Calculated properties

We ran HSE06 on r2SCAN+rVV10 geometries on Be-substituted Pbca ZrO2 (antipolar orthorhombic), Be/(all cations) = 3.12%, compensating O vacancy site fraction = 1.56% (coherent with the (111) plane of the polar phase at 0% biaxial strain, in its own most stable orientation, one SQS supercell (Zr31BeO63)) (remark: not checked against measurements) and found that its HOMO offset relative to the polar Pca2_1 film, with levels aligned at the anions is -0.04 eV and its CBM position referenced to the CBM of the polar Pca21 film, using anion alignment is 0.13 eV.

We ran HSE06 ΔSCF on an O atom (bonded to 1 Si at 1.59 Å and 1 Zr at 1.98 Å with an angle of 170°; 2.4 Å from the defect's centre; 0.1 Å into the amorphous SiO2 from the SiO2/Hf0.5Zr0.5O2 interface nearest the channel's lower face) at interstitial H (charge -1; 1.6 Å into the amorphous Hf0.5Zr0.5O2 from the SiO2/Hf0.5Zr0.5O2 interface nearest the channel's lower face) in a stack of Hf0.5Zr0.5O2/SiO2 on Si(001) (remark: atoms' shifts narrowly missed their lab check; one small model of the interface; includes a wider rearrangement of the stack) and found that its defect-induced shift in the O 1s binding energy of the same atom is -0.32 eV.

We ran HSE on Ti-site Ni in rutile (TiO2) (-1 charge state, S = 1/2, approximate C2h symmetry) and found that its total spin population on the Ni atoms is 0.96 electrons, its total spin population on the O atoms is -0.05 electrons and its total spin population on the Ti atoms is 0.08 electrons.

When a dangling bond on a Ga atom bonded to three N, with H added, near the interface of Al2SiO5 on GaN(0001) (distance from interface 1 0.8 Å, within GaN, (0001) Ga-face in contact with Al2SiO5) is calculated with HSE (remark: one site in one model; a lower structure may be missing; not checked against measurements), the energy gain on capture of a neutral H atom from vacuum (Fermi level at the centre of the GaN gap, positive if exothermic) is 1.80 eV and the energy released on binding a free H atom with the Fermi level at the bottom of the GaN conduction band is 3.11 eV.

When Ga-site Sn next to Ga-site Fe in β-Ga2O3 (charge +1, spin 5/2, on the Ga site with 6 O at a mean 2.00 Å and the Ga site with 6 O at a mean 2.00 Å, about C1 symmetry, nucleus: Fe with 6 O at 1.93 to 2.18 Å, part of the defect and with the most spin) is calculated with DD-PBE0 on HSE06 geometries, the integrated spin magnetization in the atom's Voronoi volume is 4.316 electrons.

When Cl/CoSi2(111) (Si-Co-Si trilayer termination) at 12.8 Cl nm⁻², from the clean surface (cell area 1.10 nm²) is calculated with r2SCAN+rVV10 (remark: a rebuilt layer, which a real surface needn't reach), the Bader charge before modification (mean), lifted surface Si bonded to 3 added Cl is 0.41 e and the average Bader charge after modification on lifted surface Si bonded to 3 added Cl is 2.22 e.

When the recoil ejection of MoCl2 from the surface of (110) surface of molybdenum, initially bare, with 7.2 chlorine atoms added per square nanometer (kick along the outward normal to the group MoCl2 as a whole with ligands that it shared with its neighbours, which has 10 Mo-Mo and 4 Cl-Mo bonds to the surface and whose Mo lies 1.90 Å below the highest atom, 0.84 nm² cell at 0 K) is calculated with RPBE on r2SCAN geometries (remark: the same calculation in r2SCAN missed its lab check on differences between elements' cohesive energies), the single-point removal energy of neutral MoCl2 with no geometry optimization is 8.84 eV.

We ran r2SCAN on r2SCAN+rVV10 geometries on a surface Zn atom (bonded to 3 S, and to Cl and Hf of the adsorbate; 0.5 Å below the adsorbate-free surface's top heavy atom) beside intact adsorbed HfCl4 on bare zinc-blende ZnS(110) (at a coverage of 0.82/nm²) and found that its ground-state Bader charge of Zn is 0.94 e and its Bader charge on Zn in the core-hole state, including the charge of the hole is 1.44 e.

When GaN in the flat-layer P6_3/mmc-type hexagonal structure (planarity imposed), 8.33% of cation sites occupied by In (in-plane cell vectors of the wurtzite phase's (0001) plane scaled by -3% biaxial strain, one special quasi-random Ga44In4N48 cell) is calculated with DFT-LDA (remark: not checked against measurements), the energy relative to the wurtzite film is 686.4 meV per formula unit.

When a free-standing 3.94 nm thick (0001) film of Ti (space group P63/mmc) (17 atomic layers) is calculated with RPBE on rescaled r2SCAN geometries (remark: functionals differ widely on its moments), the density of states at the Fermi level is 1.02 states/(eV atom).

When Mg-site P in Zn3MgSe4 (space group #215) (ordered alloy) is calculated with DD-RSH-CAM, the no-phonon line energy for hole trapping by the defect in charge state 0 is 2.11 eV, the reorganisation energy λ for hole capture by a centre of charge 0 is 1.04 eV, the mean phonon energy ħω for hole capture at q = 0 is 19 meV, the lower bound on the HR factor for hole capture at charge 0 is 54.5, the crossing-point barrier for nonradiative multiphonon hole capture by the center in charge state 0 is 0.28 eV and the photoluminescence peak energy for radiative recombination of a valence-band hole with the defect in charge state 0 is 1.08 eV.

We ran LAK with a full core hole on r2SCAN geometries on an O atom (neighbours Ga at 1.89 Å (which has 4 O), Ga at 1.94 Å (5 O), Ga at 1.95 Å (4 O); 3.29 Å from the defect) at an O vacancy (charge +2; the missing O was bonded to 1 In and 2 Ga; nearest metals Ga at 2.1 Å, Ga at 2.3 Å, In at 3.2 Å, In at 3.4 Å and Ga at 3.5 Å) in non-crystalline In–Ga–Zn oxide with [In]:[Ga]:[Zn] = 1:2:1 (convolved with a 1 eV broadening function, energies calibrated on the observed peak of ZnO) (remark: such values missed their lab check; a learned potential made the glass; the structure isn't a minimum in HSE06; includes a lasting rearrangement of the glass) and found that its X-ray absorption onset E_onset at the O K edge (0.25 Mb criterion) is 532.53 eV, its O K-edge XAS intensity-weighted average energy (IWAE, 528–548 eV) is 538.75 eV and its X-ray energy at which the O K-edge absorption has its only peak is 534.1 eV.

When Sn-site Ta in rutile SnO2 (global-minimum configuration found for each charge state) is calculated with DD-r2SCAN (remark: not checked against measurements), the minimum principal component of the elastic dipole tensor, charge state +1, Fermi level at the valence band maximum (positive for expansion) is -5.1 eV, the intermediate principal value of the elastic dipole tensor (positive = expansive) for charge state +1, Fermi level at the VBM is -3.5 eV and the largest principal elastic dipole component, q = +1, Fermi level referenced to and set at the VBM (positive sign for lattice dilation) is -0.5 eV.

When the second transition state in the aqueous cleavage of the Si-O bond of Si(CH2CH2CF3)(CH3)2-OSiH3 (a cluster model of a silylated oxide or low-k film) by F⁻ (3 further explicit waters, etchant at 1 mol/L, associative path; at this point: Si-O breaks) is calculated with B3LYP-D4/C-PCM, the d(Si–O) for the bond to the leaving group is 2.308 Å and the modulus of the imaginary frequency ωi is 97 cm⁻¹.

We ran HSE on Bi on Se's site in α-GeSe (space group Pnma) (remark: a charge may not be stable; a further charge may be stable; not checked against measurements) and found that its highest stable charge state is 1 e.

We ran ωB97M-V/SMD//B3LYP-D4 on the aqueous oxidation of the In-As bond of In(OH)2(H2O)-AsH2 (a cluster model of InAs) by Br2 (3 further explicit waters, etchant at 1 mol/L, multistep oxidation) (remark: this method missed its lab check; no saddle was found, so a constrained structure stands in for it; includes the metal's uptake of water; the metal may hold too few waters) and found that its ΔG_rel of the first saddle point vs. separated reactants, new As-Br bond with Br-Br breaking, 25 °C is 4.7 kJ/mol.